aqueous-phase [Zr(HPO4)(OH)3(H2O)2]−, distorted octahedral, singlet, ligand bound by 1 phosphoryl O, protonated at phosphoryl O; ligand, in any protonation state: phosphate by ωB97M-V/SMD//B3LYP-D4 with no outer waters → Wiberg bond order from Zr to the ligand's phosphoryl O 0.57, minimum Zr–OH Wiberg bond order 0.81, maximum Zr–OH Wiberg bond index 0.85, minimum zirconium–water Wiberg bond index 0.28, highest Wiberg bond index (WBI) between Zr and a coordinated water molecule 0.29